Calculated properties

Calculations on K2TlInSb2 [Cm] with hybrid DFT (HSE06) yield a mean distance between the thallium site and the 4 closest atoms of 3.046 Å.